Computed values

stannite-type Cu$_{2}$HgSnSe$_{4}$, uniaxially strained by +1.5% along [110]; GGA-PBEsol; energy relative to the unstrained cell 1.020 meV/atom; uniaxial stress, positive in tension 0.888 GPa
ordered LiCl$_{0.5}$Br$_{0.5}$ [P-4m2]; DD-r2SCANH; calculated band gap 8.43 eV
MgZrZn2 [Fm-3m]; GGA-PBEsol; electron-phonon coupling constant λ 0.207; electrons' mean free path at 300 K 13.35 nm
Al$_{2}$BiSbTe$_{4}$ [P2/m], under an applied pressure of 1 GPa; r²SCAN; lattice constant a 7.119 Å; lattice constant b 4.051 Å; lattice constant c 7.971 Å; density 6.739 g/cm³; mean distance to the nearest neighbour 2.932 Å; shortest distance from Bi to its first shell of neighbours 3.189 Å
MgBr2 [R-3m]; HSE06+BSE; refractive index at 589 nm with excitons 2.023
RhPt$_{2}$Ge$_{2}$ [P-3m1]; r2SCAN+SOC; volume 16.5 Å³ per atom
LuCo$_{2}$Ge$_{2}$ [I4/mmm]; GGA-PBEsol; density of states within about 0.2 eV of the Fermi level 0.596 states/eV per atom
Hf$_{2}$MoAg [P4/mmm]; PET-MAD-S 1.6 (machine-learned potential); elastic constant C44 60.65 GPa; Poisson's ratio (Hill average) 0.311; longitudinal speed of sound in a polycrystal 3.994 km/s; transverse speed of sound in a polycrystal 2.091 km/s; elastic Debye temperature 260.9 K
RuIr$_{3}$ [Fmmm]; HISS; calculated band gap 0.00 eV
Au$_{2}$CuVTe$_{4}$ [P-42m]; OFR2; formation energy -0.20 eV per atom
V$_{6}$Mo$_{3}$MnCr$_{2}$ [Cmmm], uniaxially strained by +2.4% along [010]; GGA-PBEsol; density of states within about 0.4 eV of the Fermi level 0.765 states/eV per atom; energy relative to the unstrained cell 3.723 meV/atom; uniaxial stress, positive in tension 4.008 GPa
Th3Te3H3IBr2 [Cm], on the lattice of Th3Se3H3IBr2; r2SCAN+D3(BJ); mean distance to the nearest neighbour 2.701 Å; mean distance from the Te site to its 6 nearest neighbours 3.116 Å